Simulation summary

- alpha-quartz SiO2 (space group P3221), Ga on Si's site next to Zr on Si's site, net spin 2 μB at charge +1 and 1 μB at charge 0, in a metastable form at charge +1: r2SCAN meta-GGA (remark: the same atoms are lower as another defect; one charge would lose its carrier to a band; depends on the cell's size; from an extrapolated curve; such values missed their lab check) Franck–Condon relaxation energy in charge state +1 after a vertical transition from charge state 0 0.37 eV, Huang–Rhys factor in charge state +1, starting from the geometry of charge state 0 4.7
- aqueous cleavage of the Si-Ge bond of SiH2-Ge on an edge of a ten-atom cage cut from silicon and capped with H, as on a (100) face, with Si elsewhere (a cluster model of SiGe) by F⁻, 3 additional explicit H₂O, etchant at 1 mol L⁻¹, associative reaction path: PBE0-D3(BJ)/SMD//B3LYP-D4 (remark: this method missed its lab check; ωB97M-V's barriers for Ge and SiGe are far above those from measured etch rates) maximum Gibbs energy rise from the reactants or any minimum to a later transition state at 25 °C 93.9 kJ/mol, base-10 logarithm of the per-bond Eyring rate in s⁻¹ at 25 °C and an etchant concentration of 1 mol L⁻¹ -3.7
- aluminum nitride (AlN), zirconium-calcium pair (ZrAl–CaAl), charge 0, atom: Zr with 5 N at 2.00 to 2.82 Å, part of the defect: r2SCAN meta-GGA ground-state q_Bader(Zr) 2.24 e
- amorphous HfO2 with 6.7 OH/nm², band of the antisymmetric Hf-O stretch of O bonded to two Hf (mixed with the bend of OH bonded to two Hf; one mode per cell) at the reacting site after the step O-H* + HfCl4 → O-HfCl3* + HCl, simulation cell of 1.2 nm²: GGA-PBEsol (remark: not checked against measurements; one small patch, and a learned potential made the glass; the product may have lower forms) IR intensity per cell with the field normal to the surface 37 km/mol
- C diffusion along the Σ9 (114)[1-10] symmetric tilt grain boundary in fcc Rh: r2SCAN meta-GGA (remark: this method missed its lab check) interstitial C migration energy along [1-10] 0.78 eV, interstitial C migration energy along [22-1] 1.90 eV
- diamond (carbon), magnesium-germanium pair (MgC–GeC), spin-polarized, total moment 1 μB at charge state -1 and 0 μB at charge state -2: r2SCAN meta-GGA (remark: it has rearranged away from the named sites; the pair isn't bound at some charges; one charge would lose its carrier to a band; such values missed their lab check) Franck–Condon relaxation energy in charge state -1 after a vertical transition from charge state -2 0.33 eV, Huang–Rhys factor in charge state -1, starting from the geometry of charge state -2 5.3, ħω_eff, charge state q = -1, along the -1/-2 configuration coordinate 62 meV, Franck–Condon relaxation energy in charge state -2 after a vertical transition from charge state -1 0.36 eV, Huang–Rhys factor in charge state -2, starting from the geometry of charge state -1 5.4, ħω_eff, charge state q = -2, along the -1/-2 configuration coordinate 65 meV
- ordered Hf0.5Zr0.5O2 (space group Pc), zirconium–oxygen divacancy (VZr–VO), O site, 2 Hf + 1 Zr neighbours at a mean 2.11 Å, net moment 0 μB at charge +2 and 1 μB at charge +1, metastable form at charge +2: r2SCAN meta-GGA (remark: a lower electronic state was found; one charge would lose its carrier to a band; the host also self-traps holes; such energies were too low in their lab check) E_abs for hole photoemission to the valence band from q = +2 (vertical) 1.35 eV
- interstitial O near the interface of SiO2 with GaN of either polarity, 0.8 Å into the amorphous SiO2 from interface 1, the Ga face, (0001), of GaN against SiO2, bonded to 2 Ga + 1 Si at charge +1, bonded to 1 Ga + 1 Si at charge -2: HISS (remark: one site in one model; shallow levels aren't counted; the defect moves or rebonds away from this site) stable defect charge at E_F − E_V = 0, with E_V that of GaN 1 e, most stable defect charge when the Fermi energy is at the bottom of the GaN conduction band -2 e
- 4H-silicon carbide, fluorine-vacancy pair (F_i–V_Si), minimum-energy configuration at every charge state: DD-r2SCAN (remark: not checked against measurements) ΔV_rel (q = -2, E_F = E_V) 8.9 Å3, Ω_rel for q = -2 with E_F at the conduction-band minimum 7.9 Å3, strain derivative of the defect formation energy, dE_f/dε, for biaxial tension in the (001) plane, q = -2, E_F at the VBM -152 meV/%, minimum ∂E_form/∂ε over orientations, uniaxial tension along [100] with lateral relaxation, charge state -2, Fermi level at E_v -77 meV/%, max ∂E_form/∂ε for [100] uniaxial stress, tension positive, maximum taken over orientations, charge state q = -2, ε_F = VBM -52 meV/%
- rhombohedral BaTiO3 (space group R3m), Ge on Ti's site: r2SCAN meta-GGA (remark: this charge state isn't settled) net atomic charge of Ge from Bader analysis, defect charge state +2 2.52 e
- non-crystalline GeSe2, reaction Ge-Se + HCl → Ge-Cl + H-Se of one molecule with one Ge-Se bond, one typical bond, r = 2.36 Å, θ(Ge–Se–Ge) = 102°, nearest neighbors of attacked Ge: 4 Se, of leaving Se: 2 Ge: r2SCAN on r2SCAN+rVV10 geometries (remark: not checked against measurements; a learned potential made the glass) energy of the pre-reaction complex relative to the gas-phase molecule and the bare glass 0.71 eV
- CH3OH* dissociation into CH3* and OH* on Mo(321) with 2.7 preadsorbed CH2CHCH2 per nm², A = 1.11 nm²: optB88-vdW//rev-vdW-DF2 (remark: the same calculation in rev-vdW-DF2 missed its lab check on clean surfaces' barriers; a structure isn't fully relaxed) reaction barrier measured from the adsorbed reactant 0.78 eV, reverse activation energy relative to the separately adsorbed products 2.72 eV, E_TS(covered) − E_TS(clean), both relative to the gas phase 0.33 eV
- c-boron nitride, hydrogen-oxygen pair (H_i–O_N), charge +1, spin 1/2, about C3v symmetry, nucleus: N with 4 B at 1.51 to 1.57 Å, 2.05 Å from the atom with the most spin, mean of 3 alike: r2SCAN on HSE06 geometries (remark: this charge is never the stable one) C_Q(¹⁴N) 0.63 MHz, Voronoi spin population of the atom 0.036 electrons
- hafnium nitride (HfN) (space group Fm-3m), vanadium interstitial: PBEsol on r2SCAN geometries (remark: not checked against measurements) V defect formation energy (reference: elemental bulk V) 8.54 eV
- amorphous In-Ga-Zn-O (In:Ga:Zn = 3:2:1), In atom (bonded to 5 O and 1 H; to 6 O without the defect; 2.10 Å from the defect) at interstitial H (charge -1; as H on metal; nearest metals Ga at 1.7 Å, In at 2.1 Å, In at 2.1 Å, In at 2.9 Å and Ga at 3.2 Å): r2SCAN meta-GGA (remark: such values missed their lab check, which had only other elements; a learned potential made the glass; usually not the lowest form at this charge) ¹¹⁵In quadrupolar coupling constant C_Q 224 MHz, asymmetry parameter η of the electric field gradient tensor 0.59
- initially bare NiSi(010) surface (Pnma, shortest axis b) at an adsorbed F coverage of 28.3 nm⁻², cell area 1.13 nm²: RPBE//r2SCAN+rVV10 (remark: a rebuilt layer, which a real surface needn't reach; the starting surface has a lower form) electronic work function 6.12 eV, ΔWF vs. unmodified surface 1.57 eV